Simulation summary

| Crystal | Symmetry | System | Functional | Remark | Result |
|---|---|---|---|---|---|
| LaCoAs | I41md | - | PBEsol | - | lowest ω_opt(Γ) (< 0 if imaginary) 65.16 cm-1 |
| RbBrCl2 | R-3m | - | LDA | - | lowest ω_opt(Γ) (< 0 if imaginary) 69.82 cm-1 |
| Zr4Te3SeH4I4 | R3m | - | rVV10 | - | lowest ω_opt(Γ) (< 0 if imaginary) 82.22 cm-1 |
| Ta2Mo3 | I4/mmm | - | HSE06 | - | lowest ω_opt(Γ) (< 0 if imaginary) 84.53 cm-1 |
| Ag2CdSnTe4 | I-42m | - | PBEsol | - | lowest ω_opt(Γ) (< 0 if imaginary) 27.61 cm-1; reflectivity at 589 nm 30.26 %; n(589 nm) 3.215; k at 589 nm 0.822; n(193 nm) 1.206; k at 193 nm 2.010 |
| fluorite-type nickel disilicide | - | - | SevenNet-l3i5 (machine-learned potential) | - | lowest ω_opt(Γ) (< 0 if imaginary) 262.8 cm-1 |
| Nb7Ir | R-3m | - | SevenNet-l3i5 (machine-learned potential) | - | lowest ω_opt(Γ) (< 0 if imaginary) 67.08 cm-1 |
| HoNi3B2 | P6/mmm | - | MACE-MPA-0 (machine-learned potential) | not the ground state | lowest ω_opt(Γ) (< 0 if imaginary) 122.5 cm-1 |
| NbSi7C8 | P3m1 | - | PET-OMat-S (machine-learned potential) | - | lowest ω_opt(Γ) (< 0 if imaginary) 70.89 cm-1 |
| C10H8I2N2Pt | C2/c | external pressure of 6 GPa | rVV10 | - | lowest ω_opt(Γ) (< 0 if imaginary) 23.61 cm-1 |
| Ru5CuAl6 | Cmmm | - | PET-OMat-S (machine-learned potential) | - | lowest ω_opt(Γ) (< 0 if imaginary) 106.2 cm-1 |
| Zr2NbSnS8 | P2/m | - | HSE06+D3(BJ) | - | lowest ω_opt(Γ) (< 0 if imaginary) 50.23 cm-1 |
| InAl3BAs5 | R3m | - | MACE-MPA-0 (machine-learned potential) | - | lowest ω_opt(Γ) (< 0 if imaginary) 37.19 cm-1 |
| Y3Pd2Cd | P4/mmm | - | SevenNet-0 (machine-learned potential) | - | lowest ω_opt(Γ) (< 0 if imaginary) 43.99 cm-1 |
| Ti6IrBi | Pm-3 | - | HSE06 | - | lowest ω_opt(Γ) (< 0 if imaginary) 98.51 cm-1 |
| Ba6SSe3Te2 | C2/m | - | PET-OMat-S+D3(BJ) (machine-learned potential) | - | lowest ω_opt(Γ) (< 0 if imaginary) 38.38 cm-1 |
| sodium hexachloropalladate(IV) | R-3 | - | r2SCAN+D3(BJ) | - | lowest ω_opt(Γ) (< 0 if imaginary) 53.94 cm-1 |
| LuGaO3 | Imma | - | WC | - | lowest ω_opt(Γ) (< 0 if imaginary) -105.6 cm-1 |
| ordered BaAg2In1.5Ga0.5 | P-4m2 | - | PET-OMat-S (machine-learned potential) | doubtful: it relaxed to a cell whose proportions differ from the given one's by over 8% | lowest ω_opt(Γ) (< 0 if imaginary) -31.38 cm-1 |
| chromium diarsenide | P-6m2 | - | LDA | - | lowest ω_opt(Γ) (< 0 if imaginary) 171.8 cm-1 |
| Tl2NbO3F | I4mm | - | vdW-DF2 | - | lowest ω_opt(Γ) (< 0 if imaginary) -78.70 cm-1 |
| Hf2NbB4 | Immm | - | PET-MAD-S 1.6 (machine-learned potential) | - | lowest ω_opt(Γ) (< 0 if imaginary) 139.5 cm-1 |
| NaBa2O6At | Fm-3m | - | PBEsol | - | lowest ω_opt(Γ) (< 0 if imaginary) -95.01 cm-1; double refraction (ne − no) 0.000 |
| Co4Sn | R-3m | - | PET-OMat-S (machine-learned potential) | - | lowest ω_opt(Γ) (< 0 if imaginary) 64.14 cm-1 |
| AgNaIn2S4 | I-42m | - | PBEsol | - | lowest ω_opt(Γ) (< 0 if imaginary) 44.04 cm-1 |
| Ti7Co | Pm-3 | - | MACE-MPA-0 (machine-learned potential) | - | lowest ω_opt(Γ) (< 0 if imaginary) 93.18 cm-1 |
| MoAl3 | P63/mmc | - | MACE-MPA-0 (machine-learned potential) | - | lowest ω_opt(Γ) (< 0 if imaginary) -121.6 cm-1 |
| Sc4RhCu2Ga | R-3m | - | PET-OMat-S (machine-learned potential) | - | lowest ω_opt(Γ) (< 0 if imaginary) 80.79 cm-1 |
| UCdO4 | Cmmm | - | r²SCAN | - | lowest ω_opt(Γ) (< 0 if imaginary) 84.53 cm-1; average high-frequency dielectric constant 4.862; n_avg (long-wavelength limit, mean over directions) 2.205 |
| ordered ZnSn0.5Si0.5O3 | R3 | - | HISS | - | lowest ω_opt(Γ) (< 0 if imaginary) 109.5 cm-1 |
| NaAlSi | P4/nmm | +2% biaxial strain in the (001) plane | PET-OMat-S (machine-learned potential) | - | lowest ω_opt(Γ) (< 0 if imaginary) 110.4 cm-1 |
| MnPt2Al | Cmmm | - | PET-OMat-S (machine-learned potential) | not the ground state | lowest ω_opt(Γ) (< 0 if imaginary) 44.58 cm-1 |